DFT results

r2SCAN on r2SCAN+rVV10 geometries predicts that a surface Ir atom (bonded to 9 Ir, and to W of the adsorbate; level with the adsorbate-free surface's top heavy atom; one of 2 alike) beside reacted W(CO)6 (split into C4O4W (on Ir) and 2 × CO (on Ir)) on clean Ir(111) (coverage 0.98 per nm²) (remark: other products may be lower) has a Bader charge of Ir (ground state) of -0.21 e, a Bader charge of Ir (with the core hole, counting its charge) of -0.35 e and a range of the initial-state Ir 4f7/2 shifts over the like atoms (highest less lowest) of 0.16 eV.